First-principles data

r²SCAN run on TaMnIrAl [F4̄3m, cubic] finished: average phonon frequency of the Ta atoms = 158 cm-1, average phonon frequency of the Mn atoms = 249 cm-1, average phonon frequency of the Ir atoms = 151 cm-1, average phonon frequency of the Al atoms = 316 cm-1